- O_i near the a-Al₂O₃/a-InGaZn₄O₇ interface, 5.4 Å inside a-Al₂O₃ from interface 2, coordinated by 1 O (q = +2) or 4 Al (q = -2): HSE (remark: one site in one model; a metastable level; the glass itself may hold the carrier; this method missed its lab check) thermodynamic charge-state transition energy (+2/+1) measured from the valence band top of amorphous InGaZn₄O₇ 0.92 eV, (+2/+1) charge transition level below the CBM of amorphous InGaZn₄O₇ 1.55 eV, thermodynamic charge-state transition energy (+2/+1) measured from the valence band top of amorphous Al₂O₃ 0.72 eV, (+2/+1) charge transition level below the CBM of amorphous Al₂O₃ 4.72 eV
- an O vacancy with 2 N in place of 2 O beside it near the interface of amorphous HfO2 on amorphous InGaZn4O7, 0.6 Å into the amorphous InGaZn4O7 from interface 1: r²SCAN (remark: one site in one model; one charge is only metastable; the glass itself may hold the carrier; a nearby site is lower; a lower state of another sort isn't counted; the defect moves or rebonds away from this site; includes a wider rearrangement of the stack; an unsure charge correction; the same calculation in HSE06 missed its lab check) thermodynamic charge-state transition energy (+3/+2) measured from the valence band top of amorphous InGaZn₄O₇ -0.24 eV